DFT results

Ga5Al3Se8 (P3m1), +3% biaxial strain in the (0001) plane by PBE+D3(BJ) → cell volume per atom 25.6 Å³ per atom
germanium telluride, 2D slab, +1% in-plane biaxial strain by PBEsol → electron affinity 3.47 eV
TiMoRu2 (P4/mmm) by PET-OMAD-S (machine-learned potential) → C44 116.9 GPa
titanium orthosilicate (Cmmm) by PBE+U → calculated energy gap 1.34 eV